DFT results

rhombohedral MgCd$_2$Hg$_2$S$_5$ (space group R3m) | HSE06 | calculated min. direct gap: 1.430 eV